BiIBr3 in #22 was studied in HSE06 hybrid DFT, where its calculated Eg^dir equals 2.22 eV.